Relaxed structures from a DFT study of EtOH adsorbed on bare Cu(110)

They can include metastable forms and reference structures, such as a clean host or a free molecule. Learned potentials proposed many of the starting structures, and made any amorphous part.

A slab (C2Cu72H6O), relaxed in r2SCAN+rVV10 with the first 24 atoms held:
81
Lattice="10.07 0 0 0 10.6809 0 0 0 27" pbc="T T F"
Cu 1.259 1.78 5
Cu 3.776 1.78 5
Cu 6.294 1.78 5
Cu 8.811 1.78 5
Cu 1.259 5.34 5
Cu 3.776 5.34 5
Cu 6.294 5.34 5
Cu 8.811 5.34 5
Cu 1.259 8.901 5
Cu 3.776 8.901 5
Cu 6.294 8.901 5
Cu 8.811 8.901 5
Cu 0 0 6.259
Cu 2.518 0 6.259
Cu 5.035 0 6.259
Cu 7.553 0 6.259
Cu 0 3.56 6.259
Cu 2.518 3.56 6.259
Cu 5.035 3.56 6.259
Cu 7.553 3.56 6.259
Cu 0 7.121 6.259
Cu 2.518 7.121 6.259
Cu 5.035 7.121 6.259
Cu 7.553 7.121 6.259
Cu 1.26 1.778 7.509
Cu 3.777 1.778 7.51
Cu 6.296 1.776 7.505
Cu 8.809 1.777 7.505
Cu 1.26 5.34 7.509
Cu 3.777 5.34 7.508
Cu 6.293 5.34 7.508
Cu 8.813 5.34 7.507
Cu 1.26 8.9 7.51
Cu 3.777 8.9 7.511
Cu 6.297 8.904 7.51
Cu 8.809 8.903 7.508
Cu 7.553 0 8.805
Cu 0.002 3.558 8.755
Cu 2.519 3.562 8.757
Cu 5.035 3.558 8.756
Cu 7.553 3.56 8.755
Cu 0.001 7.119 8.757
Cu 2.519 7.119 8.76
Cu 5.035 7.118 8.758
Cu 7.553 7.118 8.752
Cu -0.001 10.679 8.752
Cu 2.518 10.679 8.759
Cu 5.038 10.679 8.758
Cu 1.265 1.789 10.059
Cu 3.773 1.787 10.061
Cu 6.295 1.779 10.058
Cu 8.813 1.779 10.059
Cu 1.261 5.342 10.064
Cu 3.779 5.342 10.067
Cu 6.291 5.335 10.06
Cu 8.816 5.335 10.059
Cu 1.263 8.89 10.065
Cu 3.776 8.893 10.068
Cu 6.294 8.899 10.062
Cu 8.811 8.899 10.06
Cu 0.03 0.003 11.167
Cu 2.517 0.001 11.2
Cu 5.009 0.005 11.18
Cu 0.002 3.561 11.195
Cu 2.519 3.564 11.202
Cu 5.037 3.557 11.198
Cu 7.554 3.561 11.193
Cu 2.52 7.116 11.205
Cu 5.046 7.121 11.205
Cu 7.553 7.102 11.187
Cu 10.065 7.117 11.201
Cu 7.555 0.022 11.268
H 7.17 9.104 13.062
O 7.407 10.031 13.23
H 9.108 1.37 13.454
H 9.402 9.571 13.619
C 8.561 10.078 14.11
C 8.875 0.844 14.385
H 8.028 1.341 14.859
H 9.743 0.919 15.041
H 8.31 9.538 15.026

A slab (C2Cu72H6O), relaxed in r2SCAN+rVV10 with the first 24 atoms held:
81
Lattice="10.07 0 0 0 10.6809 0 0 0 27" pbc="T T F"
Cu 1.259 1.78 5
Cu 3.776 1.78 5
Cu 6.294 1.78 5
Cu 8.811 1.78 5
Cu 1.259 5.34 5
Cu 3.776 5.34 5
Cu 6.294 5.34 5
Cu 8.811 5.34 5
Cu 1.259 8.901 5
Cu 3.776 8.901 5
Cu 6.294 8.901 5
Cu 8.811 8.901 5
Cu 0 0 6.259
Cu 2.518 0 6.259
Cu 5.035 0 6.259
Cu 7.553 0 6.259
Cu 0 3.56 6.259
Cu 2.518 3.56 6.259
Cu 5.035 3.56 6.259
Cu 7.553 3.56 6.259
Cu 0 7.121 6.259
Cu 2.518 7.121 6.259
Cu 5.035 7.121 6.259
Cu 7.553 7.121 6.259
Cu 1.261 1.777 7.504
Cu 3.775 1.776 7.504
Cu 6.294 1.778 7.51
Cu 8.811 1.778 7.51
Cu 1.258 5.34 7.507
Cu 3.777 5.34 7.508
Cu 6.294 5.34 7.508
Cu 8.811 5.34 7.509
Cu 1.262 8.903 7.509
Cu 3.774 8.904 7.509
Cu 6.293 8.901 7.51
Cu 8.811 8.9 7.51
Cu 2.518 0.001 8.803
Cu 2.517 3.56 8.754
Cu 5.037 3.558 8.756
Cu 7.552 3.562 8.758
Cu 10.069 3.559 8.755
Cu 0 7.119 8.758
Cu 2.518 7.118 8.752
Cu 5.035 7.119 8.758
Cu 7.552 7.119 8.76
Cu 0.002 10.679 8.753
Cu 5.034 10.679 8.759
Cu 7.553 10.679 8.759
Cu 1.256 1.78 10.056
Cu 3.777 1.78 10.057
Cu 6.297 1.786 10.063
Cu 8.806 1.789 10.061
Cu 1.255 5.336 10.059
Cu 3.78 5.336 10.059
Cu 6.293 5.342 10.066
Cu 8.81 5.343 10.066
Cu 1.26 8.899 10.062
Cu 3.776 8.898 10.062
Cu 6.295 8.893 10.066
Cu 8.808 8.89 10.065
Cu 5.059 0.003 11.182
Cu 7.552 0 11.2
Cu 10.038 0.002 11.169
Cu 2.517 3.562 11.19
Cu 5.034 3.558 11.197
Cu 7.552 3.565 11.203
Cu 10.069 3.56 11.196
Cu 0.008 7.12 11.204
Cu 2.516 7.104 11.189
Cu 5.027 7.12 11.203
Cu 7.552 7.117 11.205
Cu 2.521 0.023 11.26
H 2.479 9.138 13.123
O 2.516 10.1 13.25
H 1.504 1.858 13.408
H 0.469 10.276 13.618
C 1.425 10.513 14.111
C 1.561 1.311 14.355
H 2.514 1.54 14.833
H 0.749 1.66 14.995
H 1.488 9.942 15.04

A slab (C2Cu72H6O), relaxed in r2SCAN+rVV10 with the first 24 atoms held:
81
Lattice="10.07 0 0 0 10.6809 0 0 0 27" pbc="T T F"
Cu 1.259 1.78 5
Cu 3.776 1.78 5
Cu 6.294 1.78 5
Cu 8.811 1.78 5
Cu 1.259 5.34 5
Cu 3.776 5.34 5
Cu 6.294 5.34 5
Cu 8.811 5.34 5
Cu 1.259 8.901 5
Cu 3.776 8.901 5
Cu 6.294 8.901 5
Cu 8.811 8.901 5
Cu 0 0 6.259
Cu 2.518 0 6.259
Cu 5.035 0 6.259
Cu 7.553 0 6.259
Cu 0 3.56 6.259
Cu 2.518 3.56 6.259
Cu 5.035 3.56 6.259
Cu 7.553 3.56 6.259
Cu 0 7.121 6.259
Cu 2.518 7.121 6.259
Cu 5.035 7.121 6.259
Cu 7.553 7.121 6.259
Cu 1.259 1.78 7.511
Cu 3.776 1.781 7.51
Cu 6.297 1.777 7.508
Cu 8.809 1.777 7.51
Cu 1.259 5.341 7.508
Cu 3.776 5.34 7.509
Cu 6.293 5.341 7.507
Cu 8.813 5.34 7.508
Cu 1.259 8.903 7.51
Cu 3.776 8.902 7.509
Cu 6.296 8.904 7.504
Cu 8.809 8.904 7.505
Cu 2.518 0.002 8.759
Cu 5.037 0.001 8.754
Cu 7.553 0 8.806
Cu 10.069 0.001 8.757
Cu 0.002 3.562 8.758
Cu 2.517 3.561 8.761
Cu 5.036 3.561 8.757
Cu 7.553 3.561 8.753
Cu 0.001 7.122 8.757
Cu 2.518 7.117 8.756
Cu 5.035 7.122 8.755
Cu 7.553 7.12 8.755
Cu 1.261 1.788 10.069
Cu 3.774 1.788 10.067
Cu 6.295 1.782 10.059
Cu 8.815 1.781 10.062
Cu 1.258 5.338 10.067
Cu 3.776 5.339 10.065
Cu 6.292 5.344 10.06
Cu 8.816 5.345 10.061
Cu 1.264 8.891 10.059
Cu 3.772 8.89 10.058
Cu 6.296 8.902 10.059
Cu 8.812 8.902 10.059
Cu 2.517 3.564 11.206
Cu 5.041 3.562 11.2
Cu 7.555 3.576 11.189
Cu 10.061 3.559 11.207
Cu 0 7.124 11.198
Cu 2.518 7.116 11.202
Cu 5.036 7.12 11.194
Cu 7.553 7.119 11.193
Cu 0.031 10.673 11.177
Cu 2.52 10.678 11.199
Cu 5.01 10.675 11.17
Cu 7.551 10.664 11.27
H 8.15 1.532 13.049
O 7.763 0.658 13.225
H 5.675 9.696 13.379
H 5.9 1.494 13.63
C 6.617 0.812 14.102
C 6.016 10.132 14.328
H 6.747 9.451 14.767
H 6.967 1.256 15.038
H 5.155 10.207 14.993

A slab (C2Cu72H6O), relaxed in r2SCAN+rVV10 with the first 24 atoms held:
81
Lattice="10.07 0 0 0 10.6809 0 0 0 27" pbc="T T F"
Cu 1.259 1.78 5
Cu 3.776 1.78 5
Cu 6.294 1.78 5
Cu 8.811 1.78 5
Cu 1.259 5.34 5
Cu 3.776 5.34 5
Cu 6.294 5.34 5
Cu 8.811 5.34 5
Cu 1.259 8.901 5
Cu 3.776 8.901 5
Cu 6.294 8.901 5
Cu 8.811 8.901 5
Cu 0 0 6.259
Cu 2.518 0 6.259
Cu 5.035 0 6.259
Cu 7.553 0 6.259
Cu 0 3.56 6.259
Cu 2.518 3.56 6.259
Cu 5.035 3.56 6.259
Cu 7.553 3.56 6.259
Cu 0 7.121 6.259
Cu 2.518 7.121 6.259
Cu 5.035 7.121 6.259
Cu 7.553 7.121 6.259
Cu 1.259 1.781 7.508
Cu 3.776 1.78 7.509
Cu 6.293 1.781 7.507
Cu 8.813 1.78 7.508
Cu 1.259 5.343 7.51
Cu 3.776 5.342 7.509
Cu 6.296 5.344 7.504
Cu 8.81 5.344 7.504
Cu 1.258 8.901 7.511
Cu 3.776 8.902 7.51
Cu 6.297 8.898 7.508
Cu 8.809 8.898 7.51
Cu 0.001 0.002 8.758
Cu 2.516 0.001 8.76
Cu 5.035 0.002 8.758
Cu 7.552 0.002 8.752
Cu 0.001 3.563 8.756
Cu 2.517 3.558 8.757
Cu 5.034 3.563 8.755
Cu 7.552 3.561 8.755
Cu 2.517 7.123 8.759
Cu 5.036 7.122 8.753
Cu 7.552 7.12 8.804
Cu 10.068 7.122 8.758
Cu 1.257 1.779 10.067
Cu 3.775 1.779 10.065
Cu 6.29 1.785 10.059
Cu 8.815 1.786 10.06
Cu 1.262 5.334 10.061
Cu 3.771 5.332 10.06
Cu 6.293 5.342 10.058
Cu 8.811 5.342 10.057
Cu 1.26 8.909 10.068
Cu 3.773 8.911 10.065
Cu 6.294 8.903 10.06
Cu 8.812 8.903 10.061
Cu 2.516 0.004 11.206
Cu 5.041 0.003 11.201
Cu 7.553 0.018 11.187
Cu 10.06 0 11.205
Cu -0.001 3.564 11.198
Cu 2.517 3.556 11.202
Cu 5.034 3.56 11.195
Cu 7.551 3.559 11.192
Cu 0.026 7.116 11.181
Cu 2.519 7.12 11.2
Cu 5.006 7.118 11.168
Cu 7.551 7.099 11.265
H 7.869 8.7 13.078
O 7.694 7.757 13.23
H 6.129 5.63 13.443
H 5.683 8.078 13.675
C 6.567 7.616 14.134
C 6.354 6.147 14.382
H 7.244 5.693 14.82
H 5.512 6 15.059
H 6.805 8.15 15.057

A slab (C2Cu72H6O), relaxed in r2SCAN+rVV10 with the first 24 atoms held:
81
Lattice="10.07 0 0 0 10.6809 0 0 0 27" pbc="T T F"
Cu 1.259 1.78 5
Cu 3.776 1.78 5
Cu 6.294 1.78 5
Cu 8.811 1.78 5
Cu 1.259 5.34 5
Cu 3.776 5.34 5
Cu 6.294 5.34 5
Cu 8.811 5.34 5
Cu 1.259 8.901 5
Cu 3.776 8.901 5
Cu 6.294 8.901 5
Cu 8.811 8.901 5
Cu 0 0 6.259
Cu 2.518 0 6.259
Cu 5.035 0 6.259
Cu 7.553 0 6.259
Cu 0 3.56 6.259
Cu 2.518 3.56 6.259
Cu 5.035 3.56 6.259
Cu 7.553 3.56 6.259
Cu 0 7.121 6.259
Cu 2.518 7.121 6.259
Cu 5.035 7.121 6.259
Cu 7.553 7.121 6.259
Cu 1.258 1.78 7.508
Cu 3.777 1.78 7.508
Cu 6.294 1.779 7.51
Cu 8.812 1.779 7.509
Cu 1.258 5.341 7.508
Cu 3.777 5.34 7.508
Cu 6.294 5.341 7.509
Cu 8.812 5.342 7.509
Cu 1.259 8.901 7.506
Cu 3.776 8.901 7.514
Cu 6.293 8.901 7.511
Cu 8.812 8.901 7.505
Cu 2.519 0.002 8.757
Cu 5.034 -0.001 8.762
Cu 7.552 0.001 8.759
Cu 2.517 3.56 8.757
Cu 5.038 3.56 8.758
Cu 7.553 3.56 8.759
Cu 10.068 3.56 8.757
Cu 0.001 7.122 8.765
Cu 2.519 7.118 8.757
Cu 5.034 7.121 8.762
Cu 7.552 7.12 8.758
Cu 0.001 10.68 8.766
Cu 1.256 1.784 10.061
Cu 3.78 1.788 10.059
Cu 6.294 1.782 10.064
Cu 8.81 1.781 10.065
Cu 1.256 5.336 10.061
Cu 3.78 5.333 10.058
Cu 6.294 5.339 10.064
Cu 8.81 5.34 10.065
Cu 1.267 8.901 10.059
Cu 3.775 8.901 10.079
Cu 6.291 8.9 10.069
Cu 8.809 8.901 10.051
Cu 2.524 0.019 11.191
Cu 5.035 0.005 11.204
Cu 7.549 0 11.196
Cu 10.067 0.005 11.207
Cu 2.517 3.56 11.2
Cu 5.037 3.56 11.202
Cu 7.553 3.56 11.201
Cu 10.069 3.56 11.2
Cu 2.524 7.101 11.19
Cu 5.035 7.115 11.204
Cu 7.55 7.12 11.196
Cu 10.067 7.115 11.206
H 2.174 8.897 12.945
H 0.042 8.027 13.214
H 0.045 9.798 13.206
C 0.416 8.914 13.78
O 1.821 8.912 13.852
H 8.825 8.926 15.136
C 9.915 8.922 15.173
H 0.175 8.038 15.72
H 0.183 9.807 15.713

A slab (C2Cu72H6O), relaxed in rev-vdW-DF2 with the first 24 atoms held:
81
Lattice="10.204 0 0 0 10.8229 0 0 0 27.3591" pbc="T T F"
Cu 1.276 1.804 5.066
Cu 3.826 1.804 5.066
Cu 6.378 1.804 5.066
Cu 8.928 1.804 5.066
Cu 1.276 5.411 5.066
Cu 3.826 5.411 5.066
Cu 6.378 5.411 5.066
Cu 8.928 5.411 5.066
Cu 1.276 9.019 5.066
Cu 3.826 9.019 5.066
Cu 6.378 9.019 5.066
Cu 8.928 9.019 5.066
Cu 0 0 6.342
Cu 2.551 0 6.342
Cu 5.102 0 6.342
Cu 7.653 0 6.342
Cu 0 3.607 6.342
Cu 2.551 3.607 6.342
Cu 5.102 3.607 6.342
Cu 7.653 3.607 6.342
Cu 0 7.216 6.342
Cu 2.551 7.216 6.342
Cu 5.102 7.216 6.342
Cu 7.653 7.216 6.342
Cu 1.278 1.801 7.606
Cu 3.825 1.8 7.606
Cu 6.378 1.802 7.612
Cu 8.928 1.802 7.611
Cu 1.274 5.411 7.609
Cu 3.828 5.411 7.609
Cu 6.378 5.41 7.61
Cu 8.928 5.411 7.61
Cu 1.279 9.021 7.611
Cu 3.824 9.022 7.61
Cu 6.377 9.019 7.611
Cu 8.928 9.018 7.611
Cu 2.551 0.001 8.918
Cu 2.551 3.607 8.868
Cu 5.102 3.605 8.87
Cu 7.652 3.61 8.872
Cu 10.203 3.606 8.869
Cu 0 7.213 8.871
Cu 2.551 7.212 8.866
Cu 5.102 7.213 8.872
Cu 7.652 7.212 8.873
Cu 0.001 10.821 8.864
Cu 5.1 10.821 8.871
Cu 7.653 10.821 8.872
Cu 1.274 1.802 10.192
Cu 3.826 1.802 10.191
Cu 6.38 1.811 10.193
Cu 8.922 1.814 10.191
Cu 1.272 5.407 10.192
Cu 3.829 5.407 10.192
Cu 6.376 5.413 10.198
Cu 8.928 5.413 10.198
Cu 1.275 9.017 10.193
Cu 3.826 9.017 10.191
Cu 6.379 9.01 10.196
Cu 8.924 9.007 10.195
Cu 5.128 0.002 11.328
Cu 7.652 0 11.348
Cu 10.169 0.002 11.312
Cu -0.001 3.607 11.346
Cu 2.55 3.609 11.341
Cu 5.1 3.605 11.348
Cu 2.549 7.201 11.341
Cu 2.553 0.021 11.407
Cu 7.652 3.612 11.353
Cu 0.007 7.215 11.353
Cu 5.093 7.215 11.352
Cu 7.652 7.211 11.354
H 2.537 9.206 13.257
O 2.587 10.175 13.412
H 1.618 1.816 13.7
H 0.546 10.373 13.859
C 1.528 10.576 14.329
C 1.699 1.224 14.625
H 2.679 1.42 15.083
H 1.614 9.964 15.241
H 0.912 1.561 15.315

A slab (C2Cu72H6O), relaxed in vdW-DF2 with the first 24 atoms held:
81
Lattice="10.6168 0 0 0 11.2608 0 0 0 28.4661" pbc="T T F"
Cu 1.327 1.877 5.271
Cu 3.981 1.877 5.271
Cu 6.636 1.877 5.271
Cu 9.289 1.877 5.271
Cu 1.327 5.63 5.271
Cu 3.981 5.63 5.271
Cu 6.636 5.63 5.271
Cu 9.289 5.63 5.271
Cu 1.327 9.384 5.271
Cu 3.981 9.384 5.271
Cu 6.636 9.384 5.271
Cu 9.289 9.384 5.271
Cu 0 0 6.599
Cu 2.655 0 6.599
Cu 5.308 0 6.599
Cu 7.963 0 6.599
Cu 0 3.753 6.599
Cu 2.655 3.753 6.599
Cu 5.308 3.753 6.599
Cu 7.963 3.753 6.599
Cu 0 7.508 6.599
Cu 2.655 7.508 6.599
Cu 5.308 7.508 6.599
Cu 7.963 7.508 6.599
Cu 1.331 1.874 7.922
Cu 3.978 1.873 7.922
Cu 6.635 1.875 7.925
Cu 9.289 1.876 7.925
Cu 1.326 5.629 7.924
Cu 3.983 5.629 7.924
Cu 6.635 5.628 7.924
Cu 9.289 5.628 7.925
Cu 1.331 9.386 7.923
Cu 3.978 9.387 7.923
Cu 6.635 9.383 7.926
Cu 9.289 9.382 7.925
Cu 0.001 -0.001 9.207
Cu 5.306 -0.001 9.216
Cu 7.963 -0.001 9.219
Cu 0.001 3.751 9.22
Cu 2.654 3.753 9.219
Cu 5.307 3.751 9.221
Cu 7.961 3.757 9.222
Cu 0 7.503 9.22
Cu 2.654 7.503 9.216
Cu 5.309 7.503 9.22
Cu 7.961 7.501 9.223
Cu 2.654 0 9.279
Cu 1.327 1.868 10.629
Cu 3.979 1.869 10.627
Cu 6.64 1.888 10.621
Cu 9.282 1.891 10.62
Cu 1.326 5.628 10.627
Cu 3.982 5.628 10.627
Cu 6.632 5.631 10.632
Cu 9.29 5.632 10.63
Cu 1.324 9.383 10.615
Cu 3.985 9.384 10.614
Cu 6.64 9.37 10.624
Cu 9.282 9.367 10.621
Cu 10.571 11.259 11.743
Cu 5.348 0 11.758
Cu 7.963 -0.001 11.784
Cu 0.001 3.752 11.787
Cu 2.652 3.752 11.782
Cu 5.304 3.75 11.788
Cu 7.962 3.761 11.794
Cu 0.007 7.509 11.792
Cu 2.654 7.505 11.785
Cu 5.298 7.51 11.793
Cu 7.961 7.499 11.796
Cu 2.653 0.008 11.85
H 2.823 9.653 13.884
O 2.774 10.623 13.979
H 1.596 1.759 14.318
H 0.748 10.664 14.555
C 1.719 10.957 14.966
C 1.785 1.193 15.233
H 2.765 1.474 15.622
H 1.915 10.378 15.871
H 1.023 1.469 15.966
